First-principles data

r2SCAN+rVV10 predicts that bare ZrN(100) following chlorine adsorption, 19.1 × 10¹⁴ cm⁻² Cl added (A = 0.84 nm² per surface cell) (remark: a rebuilt layer, which a real surface needn't reach; its electronic state is in doubt; the slab may be too thin) has an initial mean Bader charge of surface Zr later bonded to 1 added Cl of 1.96 e, an average Bader charge on surface Zr atoms with 1 added Cl, after surface modification of 2.06 e, an initial mean bond distance to back-bonded N neighbours, intact bonds, for surface Zr that takes up 1 added Cl of 2.289 Å and an average length of the unbroken Zr–N back bonds after surface modification, for surface Zr atoms with 1 added Cl attached of 2.289 Å.
rev-vdW-DF2 predicts that the band of the Zn-C stretch of CH2 bonded to C and Zn (one mode per cell) at the reacting site after the step ZnEt2 → ZnEt* + Et* on bare Ir(111) surface (A_cell = 1.0 nm²) (remark: such values missed their lab check in r2SCAN+rVV10; the product may have lower forms) has a harmonic wavenumber of 501 1/cm.
r2SCAN on HSE06 geometries gives a complex of a C substitutional on Si and a Zr substitutional on Si in low quartz (silica) (charge -1, spin 1/2, about C1 symmetry, nucleus: Zr with 5 O at 1.94 to 2.13 Å, part of the defect, 3.04 Å from the atom with the most spin) (remark: a lower, rearranged state exists) a ⁹¹Zr quadrupole coupling constant C_Q of -53.7 MHz and a net spin within the atom's Voronoi cell of 0.036 electrons.
r2SCAN predicts that ruthenium monosilicide (Pm-3m) (under (110)[1-10] shear, all other stress components relaxed) has a linear-elastic shear modulus of 198 GPa.
r2SCAN+rVV10 gives a short-circuited TiN(111)/Hf0.5Zr0.5O2(001)/TiN(111) capacitor with a polar Pca2_1 film and Ti-terminated electrodes (8 cation planes thick, ordered alloy, rock-salt TiN strained to fit the film, abrupt single-domain model, polarization counted from cubic fluorite, polarized from bottom to top, with one added O atom between cation planes 2 and 3 from the bottom, one per 79 Å², neutral cell) (remark: not checked against measurements; the film became distorted at an interface) a formation energy of the inserted oxygen atom relative to O2 at 0 K, uncorrected of -3.08 eV, an electrons transferred from defect to bottom-electrode atoms (Bader) of -0.12, a number of electrons donated by the defect to the top electrode's own atoms (Bader analysis) of -0.04 and a Bader charge of the added O of -1.26 e.
r2SCAN+rVV10 predicts that wurtzite Zn0.67Mg0.33O with 8.33% Na on the cation sublattice compensated by V_O on 4.17% of O sites (stress-free, Zn28Mg16Na4O46 SQS supercell, one configuration, monodomain) (remark: this method missed its lab check) has a d33 piezoelectric coefficient of 19.2 pm/V, a d31 piezoelectric coefficient of -7.9 pm/V, a d15 piezoelectric coefficient of -13.7 pm/V and an effective d33,f of a film clamped by its substrate, along c of 10.13 pm/V.
r2SCAN+rVV10//rev-vdW-DF2 gives the reaction Cu(hfac)2* → Cu(CF3C(O)CC(CF3)O)(hfac)* + H* on Al/Cu-terminated η2-CuAl(001) (axes b < c < a) (hfac: hexafluoroacetylacetonate) (remark: the same calculation in rev-vdW-DF2 missed its lab check; it probably has a faster way to split; only an estimate, as no saddle converged; further bonds break past the saddle) an E_a from the adsorbed reactant of 1.22 eV and an E_TS − E(gas-phase reactant) of -4.23 eV.
r2SCAN gives interstitial O in HZO (Pc) (overall spin moment 0 μB when the defect charge is 0, 1 μB when it is -1) (remark: one charge is never the lowest (negative U)) a total mass-weighted distortion ΔQ (0/-1) of 3.63 amu^½ Å and a largest atom displacement on changing charge state, 0/-1 of 0.39 Å.
r2SCAN+rVV10//rev-vdW-DF2 predicts that (CH3)3CNH2* → CH3C(CH2)(CH3)NH2* + H* on Rh(111) already carrying 3.0 × 10¹⁴ PF3/cm² (lateral cell area: 1.01 nm²) (remark: the same calculation in rev-vdW-DF2 missed its lab check on clean surfaces' barriers; any barrier to entering the layer is left out; the slab's lower magnetic state isn't used) has an E_TS − E(gas-phase reactant) of -1.12 eV.
HSE06 gives an added Cl atom (bonded to 3 In at 2.57 to 2.67 Å; 1.5 Å into the amorphous InGaZnO4 from the interface) at an O vacancy with added Cl (charge +1; 1.5 Å into the amorphous InGaZnO4 from the interface) in a stack of amorphous SiO2 film on amorphous InGaZnO4 (remark: one small model of the interface) a q_IAO(Cl) in the ground state of -0.21 e.
transition-state theory with Eckart tunneling on ωB97M-V//ωB97X-D3(BJ) gives the gas-phase silylation MoO2(acac)2 + SiH2Cl2 → MoO2(SiHCl2)(acac) + Hacac (Hacac: acetylacetone (enol), acac: acetylacetonate) (remark: not checked against measurements) a log10 of the ratio of reaction rate to collision rate at 100 °C in the high-pressure limit of -33.1, a log10 of the ratio of reaction rate to collision rate at 200 °C in the high-pressure limit of -27.4, a log10 of the ratio of reaction rate to collision rate at 300 °C in the high-pressure limit of -23.7 and a log10 of the ratio of reaction rate to collision rate at 400 °C in the high-pressure limit of -21.0.
r2SCAN predicts that BP (F-43m) with O on 1.56% of the P sites (6.7×10²⁰ cm⁻³) (periodic array of neutral dopants, at the undoped r2SCAN lattice, site symmetry 3m, no spin-orbit coupling) (remark: not checked against measurements; other states lie between the host-like edges) has a calculated gap between occupied and unoccupied bands of the doped supercell at the sampled k-points of 0.619 eV.
r2SCAN+rVV10 gives zinc blende ZnO with Li on 25% of the cation sites and B on 25% of the cation sites (stress-free, one quasi-random Zn24Li12B12O48 cell) a mean atomic charge of Zn from Bader analysis of 1.29 e, a mean atomic charge of B from Bader analysis of 2.42 e, a mean atomic charge of Li from Bader analysis of 0.89 e and a mean atomic charge of O from Bader analysis of -1.47 e.
HSE06 gives a Cu substitutional on Zn in MgZnO2 (Pmc2_1) (chemically ordered alloy) (remark: this method missed its lab check) a highest stable charge q of 1 e and a minimum stable charge q_min of -1 e.
RPBE//rev-vdW-DF2 gives the reaction Ru(cymene)(tmm)* → Ru(cyclo[C(CH(CH3)2)CHCHC(CH2)CHCH])(tmm)* + H* on Ru(0001) precovered with 7.5 O per nm² (1.59 nm² cell, cymene: p-cymene, tmm: trimethylenemethane) (remark: the barrier may be too high, as the path starts above the reactants' lowest state) a change in apparent activation energy relative to the clean surface, both measured from the gas phase of 0.69 eV.
DD-PBE0 on HSE06 geometries gives vanadium (V, which isn't a vacancy) on Si's site in zinc-blende SiGe (F-43m) (an ordered alloy, charge -1, spin 1, about Td symmetry, nucleus: V with 4 Ge at 2.47 Å, part of the defect and with the most spin) a net spin within the atom's Voronoi cell of 2.154 electrons.